Calculated properties

1. rhodium zinc silicide (Rh2ZnSi) in P4/mmm: r²SCAN ω_p 5.45 eV, square root of the mean-square Fermi velocity 6.70 ×10⁵ m/s, bulk resistivity × electron mean free path 12.8 ×10⁻¹⁶ Ω m², minimum unscreened plasma frequency 5.10 eV, Drude plasma energy (maximum over directions) 6.10 eV, ρ × λ (best axis) 8.72 ×10⁻¹⁶ Ω m²
2. intermetallic Ni2Rh2Zn3 in C2/m: r²SCAN ω_p 4.23 eV, square root of the mean-square Fermi velocity 3.84 ×10⁵ m/s, bulk resistivity × electron mean free path 12.4 ×10⁻¹⁶ Ω m², minimum unscreened plasma frequency 3.34 eV, Drude plasma energy (maximum over directions) 5.17 eV, ρ × λ (best axis) 9.04 ×10⁻¹⁶ Ω m²
3. Bi1 Sb2 Sc6 Te3 in C2/m: r²SCAN+rVV10 ω_p 3.62 eV, square root of the mean-square Fermi velocity 5.00 ×10⁵ m/s, bulk resistivity × electron mean free path 19.7 ×10⁻¹⁶ Ω m², minimum unscreened plasma frequency 3.27 eV, Drude plasma energy (maximum over directions) 3.92 eV, ρ × λ (best axis) 17.2 ×10⁻¹⁶ Ω m²
4. InAlRuO6 in P-31c: r²SCAN ω_p 1.37 eV, square root of the mean-square Fermi velocity 1.60 ×10⁵ m/s, bulk resistivity × electron mean free path 43.9 ×10⁻¹⁶ Ω m², minimum unscreened plasma frequency 1.22 eV, Drude plasma energy (maximum over directions) 1.63 eV, ρ × λ (best axis) 33.5 ×10⁻¹⁶ Ω m²
5. Cl1 H1 I1 Pa1 in R3m: r²SCAN+rVV10 ω_p 0.31 eV, square root of the mean-square Fermi velocity 1.30 ×10⁵ m/s, bulk resistivity × electron mean free path 740 ×10⁻¹⁶ Ω m², minimum unscreened plasma frequency 0.03 eV, Drude plasma energy (maximum over directions) 0.38 eV, ρ × λ (best axis) 496 ×10⁻¹⁶ Ω m²
6. rubidium protactinium uranium telluride (Rb2Pa2UTe6) in C2/m: r²SCAN+rVV10 ω_p 0.90 eV, square root of the mean-square Fermi velocity 1.69 ×10⁵ m/s, bulk resistivity × electron mean free path 116 ×10⁻¹⁶ Ω m², minimum unscreened plasma frequency 0.29 eV, Drude plasma energy (maximum over directions) 1.22 eV, ρ × λ (best axis) 61.6 ×10⁻¹⁶ Ω m²
7. SrAl5 in P6/mmm: r²SCAN ω_p 6.37 eV, square root of the mean-square Fermi velocity 8.98 ×10⁵ m/s, bulk resistivity × electron mean free path 11.7 ×10⁻¹⁶ Ω m², minimum unscreened plasma frequency 5.68 eV, Drude plasma energy (maximum over directions) 7.57 eV, ρ × λ (best axis) 8.86 ×10⁻¹⁶ Ω m²
8. intermetallic ZrTi2Ir2In3 in Amm2: r²SCAN ω_p 2.09 eV, square root of the mean-square Fermi velocity 3.48 ×10⁵ m/s, bulk resistivity × electron mean free path 41.0 ×10⁻¹⁶ Ω m², minimum unscreened plasma frequency 1.61 eV, Drude plasma energy (maximum over directions) 2.76 eV, ρ × λ (best axis) 26.4 ×10⁻¹⁶ Ω m²
9. Sc2Pd5Ag in Pbam: r²SCAN ω_p 4.04 eV, square root of the mean-square Fermi velocity 6.75 ×10⁵ m/s, bulk resistivity × electron mean free path 21.6 ×10⁻¹⁶ Ω m², minimum unscreened plasma frequency 3.73 eV, Drude plasma energy (maximum over directions) 4.19 eV, ρ × λ (best axis) 20.6 ×10⁻¹⁶ Ω m²
10. intermetallic CaLaGa in P6_3/mmc: r²SCAN ω_p 0.80 eV, square root of the mean-square Fermi velocity 3.03 ×10⁵ m/s, bulk resistivity × electron mean free path 249 ×10⁻¹⁶ Ω m², minimum unscreened plasma frequency 0.66 eV, Drude plasma energy (maximum over directions) 1.02 eV, ρ × λ (best axis) 161 ×10⁻¹⁶ Ω m²
11. RbB6 in Pm-3m: r²SCAN ω_p 4.34 eV, square root of the mean-square Fermi velocity 6.80 ×10⁵ m/s, bulk resistivity × electron mean free path 18.1 ×10⁻¹⁶ Ω m²
12. intermetallic Sc13Mg2 in P-1: r²SCAN ω_p 1.53 eV, square root of the mean-square Fermi velocity 1.44 ×10⁵ m/s, bulk resistivity × electron mean free path 32.9 ×10⁻¹⁶ Ω m², minimum unscreened plasma frequency 1.39 eV, Drude plasma energy (maximum over directions) 1.66 eV, ρ × λ (best axis) 28.8 ×10⁻¹⁶ Ω m²